the reaction SiFI* → SiF* + I* on Si-terminated tetragonal WSi2(112)
functional: harmonic transition-state theory on RPBE//rev-vdW-DF2
remark: the saddle is mainly another motion than the bond's breaking
base-10 logarithm of the forward reaction rate constant in s⁻¹ at 200 °C: 11.4
base-10 logarithm of the forward reaction rate constant in s⁻¹ at 300 °C: 11.6
base-10 logarithm of the forward reaction rate constant in s⁻¹ at 400 °C: 11.7

the reaction RhCl2* + H* → RhCl* + HCl* on Al/Rh-terminated RhAl(110)
functional: harmonic transition-state theory on RPBE//rev-vdW-DF2
remark: only an estimate, as no saddle converged
log10 of the forward rate constant in site⁻¹ s⁻¹ at 200 °C and unit coverages: -1.3
log10 of the forward rate constant in site⁻¹ s⁻¹ at 300 °C and unit coverages: 1.5
log10 of the forward rate constant in site⁻¹ s⁻¹ at 400 °C and unit coverages: 3.4
lg(k_rev/s⁻¹) at 300 °C, site-normalised, unit coverages: 11.5

reaction Mo(acac)* + O* → Mo* + CH3C(O)2CHC(CH3)O* on Mo(321), acac: acetylacetonate
functional: harmonic transition-state theory on RPBE//rev-vdW-DF2
remark: the barrier may be too low, as DFT didn't follow the whole path
log10 of the forward rate constant in site⁻¹ s⁻¹ at 200 °C and unit coverages: -15.3
log10 of the forward rate constant in site⁻¹ s⁻¹ at 300 °C and unit coverages: -10.4
log10 of the forward rate constant in site⁻¹ s⁻¹ at 400 °C and unit coverages: -6.9
lg(k_rev/s⁻¹) at 300 °C, site-normalised, unit coverages: -2.1

CH3NC(CH3)(O)NCH3_ads → Me-amd_ads + O_ads on the (111) face of Rh, Me-amd: N,N'-dimethylacetamidinate
functional: harmonic transition-state theory on RPBE//rev-vdW-DF2
base-10 logarithm of the forward reaction rate constant in s⁻¹ at 200 °C: 8.4
base-10 logarithm of the forward reaction rate constant in s⁻¹ at 300 °C: 9.3
base-10 logarithm of the forward reaction rate constant in s⁻¹ at 400 °C: 9.9
lg(k_rev/s⁻¹) at 300 °C, site-normalised, unit coverages: -4.0

loss of one O atom from adsorbed HCHO to the surface, forming CH2* and O*, on Al-terminated Al3Ti(110)
functional: harmonic transition-state theory on r2SCAN+rVV10//rev-vdW-DF2
remark: the same calculation in rev-vdW-DF2 missed its lab check on barriers
base-10 logarithm of the forward reaction rate constant in s⁻¹ at 200 °C: 9.5
base-10 logarithm of the forward reaction rate constant in s⁻¹ at 300 °C: 10.2
base-10 logarithm of the forward reaction rate constant in s⁻¹ at 400 °C: 10.7
lg(k_rev/s⁻¹) at 300 °C, site-normalised, unit coverages: -7.6
log10 of the probability of reaction per surface impingement from the gas at 300 °C: 0.0

bond scission step HCN* → CH* + N* on the Mo/N-terminated (001) facet of β-Mo2N
functional: harmonic transition-state theory on optB88-vdW//rev-vdW-DF2
remark: the same calculation in rev-vdW-DF2 missed its lab check on barriers
base-10 logarithm of the forward reaction rate constant in s⁻¹ at 200 °C: -4.8
base-10 logarithm of the forward reaction rate constant in s⁻¹ at 300 °C: -1.6
base-10 logarithm of the forward reaction rate constant in s⁻¹ at 400 °C: 0.6
lg(k_rev/s⁻¹) at 300 °C, site-normalised, unit coverages: -10.2
log10 of the probability of reaction per surface impingement from the gas at 300 °C: 0.0

*CH3NH → *CH3 + *NH on the Al-terminated (110) facet of Al3Ta
functional: harmonic transition-state theory on r2SCAN+rVV10//rev-vdW-DF2
remark: the same calculation in rev-vdW-DF2 missed its lab check on barriers; the program warned about an electronic state
base-10 logarithm of the forward reaction rate constant in s⁻¹ at 200 °C: -6.3
base-10 logarithm of the forward reaction rate constant in s⁻¹ at 300 °C: -2.7
base-10 logarithm of the forward reaction rate constant in s⁻¹ at 400 °C: -0.1
lg(k_rev/s⁻¹) at 300 °C, site-normalised, unit coverages: -6.9

the reaction CHCCHCHC* → CHCHC* + CHC* on N-terminated ε-TaN(10-11)
functional: harmonic transition-state theory on RPBE//rev-vdW-DF2
remark: the barrier may be far too high, as the path may not begin at the reactant's lowest pose
base-10 logarithm of the forward reaction rate constant in s⁻¹ at 200 °C: -2.0
base-10 logarithm of the forward reaction rate constant in s⁻¹ at 300 °C: 0.6
base-10 logarithm of the forward reaction rate constant in s⁻¹ at 400 °C: 2.4
lg(k_rev/s⁻¹) at 300 °C, site-normalised, unit coverages: 0.4

the reaction TiNBr2* + H* → TiNBr* + HBr* on N/Ti-terminated TiN(100)
functional: harmonic transition-state theory on optB88-vdW//rev-vdW-DF2
remark: the same calculation in rev-vdW-DF2 missed its lab check on barriers; freeing the products takes more than this barrier; only an estimate, as no saddle converged; a reactant or product has no intact minimum
log10 of the forward rate constant in site⁻¹ s⁻¹ at 200 °C and unit coverages: -9.6
log10 of the forward rate constant in site⁻¹ s⁻¹ at 300 °C and unit coverages: -5.5
log10 of the forward rate constant in site⁻¹ s⁻¹ at 400 °C and unit coverages: -2.5

the reaction CH3NC(CH3)NCH2O* → CH3NC(CH3)NCHO* + H* on Cu(111)
functional: harmonic transition-state theory on r2SCAN+rVV10//rev-vdW-DF2
remark: the same calculation in rev-vdW-DF2 missed its lab check on barriers
base-10 logarithm of the forward reaction rate constant in s⁻¹ at 200 °C: 5.2
base-10 logarithm of the forward reaction rate constant in s⁻¹ at 300 °C: 6.6
base-10 logarithm of the forward reaction rate constant in s⁻¹ at 400 °C: 7.6
lg(k_rev/s⁻¹) at 300 °C, site-normalised, unit coverages: 2.3

*NiCl2 → *NiCl + *Cl on the Ni/Si-terminated NiSi(111) facet
functional: harmonic transition-state theory on r2SCAN+rVV10//rev-vdW-DF2
remark: the same calculation in rev-vdW-DF2 missed its lab check on barriers; it probably has a faster way to split
base-10 logarithm of the forward reaction rate constant in s⁻¹ at 200 °C: 9.9
base-10 logarithm of the forward reaction rate constant in s⁻¹ at 300 °C: 10.4
base-10 logarithm of the forward reaction rate constant in s⁻¹ at 400 °C: 10.7
lg(k_rev/s⁻¹) at 300 °C, site-normalised, unit coverages: 3.5
log10 of the probability of reaction per surface impingement from the gas at 300 °C: 0.0

N(CH3)2 transfer from adsorbed Al(N(CH3)2)Cl to the Al/Ir-terminated IrAl(110) surface leaving adsorbed AlCl
functional: harmonic transition-state theory on optB88-vdW//rev-vdW-DF2
remark: the same calculation in rev-vdW-DF2 missed its lab check on barriers
base-10 logarithm of the forward reaction rate constant in s⁻¹ at 200 °C: 3.1
base-10 logarithm of the forward reaction rate constant in s⁻¹ at 300 °C: 4.8
base-10 logarithm of the forward reaction rate constant in s⁻¹ at 400 °C: 5.9
lg(k_rev/s⁻¹) at 300 °C, site-normalised, unit coverages: 10.1

transfer of one hydrogen atom from a ligand of adsorbed Ir(acac)3 onto the Ir(111) surface to leave adsorbed Ir(CH3C(O)CC(CH3)O)(acac)2, acac: acetylacetonate
functional: harmonic transition-state theory on rev-vdW-DF2
remark: this method missed its lab check on barriers
base-10 logarithm of the forward reaction rate constant in s⁻¹ at 200 °C: 9.5
base-10 logarithm of the forward reaction rate constant in s⁻¹ at 300 °C: 10.2
base-10 logarithm of the forward reaction rate constant in s⁻¹ at 400 °C: 10.7
lg(k_rev/s⁻¹) at 300 °C, site-normalised, unit coverages: 1.2
log10 of the probability of reaction per surface impingement from the gas at 300 °C: 0.0

*CH3CHCHC → *CH2CHCHC + *H over Ru(0001)
functional: harmonic transition-state theory on r2SCAN+rVV10//rev-vdW-DF2
remark: the same calculation in rev-vdW-DF2 missed its lab check on barriers
base-10 logarithm of the forward reaction rate constant in s⁻¹ at 200 °C: 9.5
base-10 logarithm of the forward reaction rate constant in s⁻¹ at 300 °C: 10.0
base-10 logarithm of the forward reaction rate constant in s⁻¹ at 400 °C: 10.4
lg(k_rev/s⁻¹) at 300 °C, site-normalised, unit coverages: 5.5

MoO2Cl2* + SiH3* → MoO2Cl* + SiH3Cl* on tetragonal MoSi2(112) (Si termination)
functional: harmonic transition-state theory on optB88-vdW//rev-vdW-DF2
remark: the same calculation in rev-vdW-DF2 missed its lab check on barriers; only an estimate, as no saddle converged
log10 of the forward rate constant in site⁻¹ s⁻¹ at 200 °C and unit coverages: -20.7
log10 of the forward rate constant in site⁻¹ s⁻¹ at 300 °C and unit coverages: -14.7
log10 of the forward rate constant in site⁻¹ s⁻¹ at 400 °C and unit coverages: -10.6

reaction Me-amd* → CH3CNCH3* + CH3N* on Al-terminated θ-CuAl2(001), Me-amd: N,N'-dimethylacetamidinate
functional: harmonic transition-state theory on r2SCAN+rVV10//rev-vdW-DF2
remark: the same calculation in rev-vdW-DF2 missed its lab check on barriers
base-10 logarithm of the forward reaction rate constant in s⁻¹ at 200 °C: 8.1
base-10 logarithm of the forward reaction rate constant in s⁻¹ at 300 °C: 8.9
base-10 logarithm of the forward reaction rate constant in s⁻¹ at 400 °C: 9.4
lg(k_rev/s⁻¹) at 300 °C, site-normalised, unit coverages: 2.0